1. Hf4Zr2C3N3 (Cm), neutral N vacancy (site 3 of 3), 24-atom cell: DFT (LDA) density of states within about 0.4 eV of the Fermi level 0.238 states/eV per atom
2. Sb2Se2Te, neutral selenium-site vacancy (VSe) (6-fold site) in a sheet, under -1.5% of biaxial strain in its plane, 35-atom cell: WC (remark: doubtful) ionization energy 5.0 eV